First-principles data

Task: estimate the r2SCAN result for hexagonal Sc₁₅Si₉C (P6₃mc, No. 186).
Answer: formation enthalpy -0.8 eV per atom

Q: What does r2SCAN+U give for AgCrMo2O8 (P-3m1)?
A: The formation enthalpy is -1.8 eV per atom.

Task: estimate the r2SCAN+rVV10 result for trigonal Sr₂EuS₃ (P3̄m1, No. 164).
Answer: formation enthalpy -2.5 eV per atom

Q: What does r2SCAN give for orthorhombic CoNi (Pmma, No. 51)?
A: The formation enthalpy is 0.0 eV per atom.

Q: What does r2SCAN give for monoclinic BaCrThN₄ (P2₁/m, No. 11)?
A: The formation enthalpy is -1.2 eV per atom.

Task: estimate the r2SCAN+rVV10 result for monoclinic C₆H₁₁N₃O₃ (P2₁, No. 4).
Answer: formation enthalpy -0.4 eV per atom

Q: What does r2SCAN give for tetragonal HfVAu₄ (P4/mmm, No. 123)?
A: The formation enthalpy is -0.4 eV per atom.

Q: What does r2SCAN+U+rVV10 give for Tl2MoOF5 (I4mm)?
A: The formation enthalpy is -2.3 eV per atom.